Calculated properties

WC gives tetragonal MoTi4 [I4/m, #87] an average DOS within approximately ±0.2 eV of the Fermi level of 1.581 states/eV per atom.
r2SCAN predicts that rhombohedral Al2Zn3O6 [R3m, #160] has a bulk modulus B of 185 GPa.
LDA gives hexagonal Co2BaGe [P6_3/mmc, #194] (remark: doubtful) a magnetocrystalline anisotropy K per atom (K > 0 for an easy axis) of -0.063 meV per atom, a magnetocrystalline anisotropy energy per unit volume (positive values favor an easy axis) of -0.519 MJ/m³ and an orbital part of the moment on the most strongly magnetic element of 0.023 μ_B.
LDA gives orthorhombic Al8Cu2Ni2W3Ru [Fmmm, #69] an average DOS within approximately ±0.4 eV of the Fermi level of 0.504 states/eV per atom.
MACE-MPA-0 (machine-learned potential) gives Ta8Ru3In [P4/mmm] a softest optical mode frequency at q = 0 (negative if unstable) of 36.92 cm^-1.
rVV10 gives triclinic C18H4F4N4Se4 [P-1, #2] an electron effective mass of 2.75 m_e.
PBEsol predicts that trigonal In3Al3Sb4As2 [P3m1, #156] has an elastic modulus C44 of 22.38 GPa, a Voigt-Reuss-Hill Poisson ratio ν_VRH of 0.291, a Vickers hardness H_V from an empirical formula of 3.754 GPa, a polycrystalline longitudinal elastic wave velocity v_l of 4.125 km s⁻¹, a transverse wave speed c_T in a polycrystalline solid of 2.239 km s⁻¹ and a θ_D^el of 240.3 K.
r2SCAN predicts that Ta3TiRh4Cu16 [P-43m] (at 6 GPa) has an average DOS within approximately ±0.4 eV of the Fermi level of 0.439 states/eV per atom.
rVV10 predicts that C4H12F4O2S2Sn2 [P-1] (at 1.5 GPa) has a calculated bandgap energy of 3.84 eV.
Stillinger-Weber (force field) predicts that tetragonal Cd7STe6 [I-4m2, #119] has a softest optical mode frequency at q = 0 (negative if unstable) of 30.59 cm^-1.
r2SCAN gives rhombohedral strontium hexafluorosilicate [R-3, #148] (remark: doubtful) a harmonic mean of the directional hole effective masses of 8.270 m_e.
PBEsol gives cubic Ir2AlHf [Fm-3m, #225] a cell volume per atom of 15.5 A^3/atom.